Calculated properties

Compound	Symmetry	Case	Theory	Remark	Result
Pt2GeSi	P21/m	neutral Si vacancy, 32-atom cell	r2SCAN	-	mean outward shift of the defect site's first shell of neighbours 0.010 Å; largest shift of a host atom 0.145 Å
La2SbTe3	P4/nmm	neutral Te vacancy (site 3 of 3), 24-atom cell	r2SCAN	-	mean outward shift of the defect site's first shell of neighbours 0.064 Å; largest shift of a host atom 0.204 Å
NaCaLuH6	P-6	neutral Lu_Na, 54-atom host supercell	r2SCAN	doubtful: the result may have an error that comes from the set-up or the analysis	mean outward shift of the defect site's first shell of neighbours -0.098 Å
W2Mo2Ir3Pt	Pmm2	neutral V_Mo, 32-atom host supercell	r2SCAN	-	mean outward shift of the defect site's first shell of neighbours -0.022 Å; largest shift of a host atom 0.088 Å
Ba3InSb2O9	P-3m1	neutral V_Sb, 45-atom host supercell	r2SCAN	-	mean outward shift of the defect site's first shell of neighbours 0.238 Å; largest shift of a host atom 0.269 Å
Fe2RhPd	P4/mmm	neutral V_Pd, 32-atom host supercell	r2SCAN	-	mean outward shift of the defect site's first shell of neighbours -0.030 Å; largest shift of a host atom 0.038 Å
NaIn2BiI6	R3	neutral Na_In (site 1 of 2), 30-atom host supercell	HSE06	-	mean outward shift of the defect site's first shell of neighbours -0.160 Å; largest shift of a host atom 0.265 Å
Zr2NbSi2	P4/mbm	neutral V_Zr, 30-atom host supercell	r2SCAN	-	mean outward shift of the defect site's first shell of neighbours -0.055 Å; largest shift of a host atom 0.117 Å
CrV2WN4	P-6m2	neutral Vac_V, 32-atom host supercell	r2SCAN	doubtful	mean outward shift of the defect site's first shell of neighbours 0.065 Å; largest shift of a host atom 0.144 Å
W2V2S5Te3	Pm	neutral W-on-V antisite (5-fold site), 24-atom cell	r2SCAN+D3(BJ)	-	mean outward shift of the defect site's first shell of neighbours 0.037 Å; largest shift of a host atom 0.071 Å
SrPdAg4	P-6m2	neutral V_Sr, 36-atom host supercell	r2SCAN	-	mean outward shift of the defect site's first shell of neighbours -0.049 Å; largest shift of a host atom 0.363 Å
Rb2CaMgBi2	P-4m2	neutral Ca_Mg, 24-atom host supercell	r2SCAN	-	mean outward shift of the defect site's first shell of neighbours 0.084 Å; largest shift of a host atom 0.095 Å
MgSc2Pd4Sn	R-3m	neutral V_Sn, 32-atom host supercell	r2SCAN	-	mean outward shift of the defect site's first shell of neighbours -0.025 Å; largest shift of a host atom 0.051 Å
Co2NiCuAl4	P4/mmm	neutral V_Al, 32-atom host supercell	PBEsol	-	mean outward shift of the defect site's first shell of neighbours -0.030 Å; largest shift of a host atom 0.180 Å
TiMoSiC3	P3m1	neutral Mo vacancy (site 2 of 2), 48-atom cell	r2SCAN	-	mean outward shift of the defect site's first shell of neighbours 0.149 Å; largest shift of a host atom 0.246 Å
HgC4N2H4Br2	C2/m	neutral V_C, 26-atom host supercell	r2SCAN+D3(BJ)	doubtful: the result may have an error that comes from the set-up or the analysis	mean outward shift of the defect site's first shell of neighbours -1.035 Å